First-principles data

Crystal  Symmetry  Case  Functional  Remark  mh* (harmonic average over directions) [m₀]
HfPtS2Se2  P3m1, trigonal  uniaxial strain ε = -1% along [1-100]  r²SCAN+D3(BJ)  doubtful  1.232
ScAlO3  C2/m  -  GGA-PBEsol  -  1.988